DFT results

A surface Hf atom (bonded to 5 O, and to O of the adsorbate; 1.9 Å below the adsorbate-free surface's top heavy atom) beside reacted MeOH (split into CH3O (on Hf) and H (on O)) on clean a-HfO2 slab (coverage = 0.84/nm2) was studied in r2SCAN ΔSCF on r2SCAN+rVV10 geometries (remark: its lab check passed, but had no case like this; one small patch, and a learned potential made the glass; other products may be lower; less sure for a transition metal in a compound), where its EB(Hf 4f7/2) − EB(substrate Hf 4f7/2) equals -0.41 eV, its initial-state term of ΔEB(Hf 4f7/2) relative to the substrate line equals -0.52 eV and its Hf 4f7/2 XPS shift due to final-state effects, measured from the substrate's own peak equals 0.11 eV.